Calculated properties

PET-OMat-S (machine-learned potential) run on InAu4Y (Cmmm, orthorhombic) finished: cell volume per atom = 20.2 A^3/atom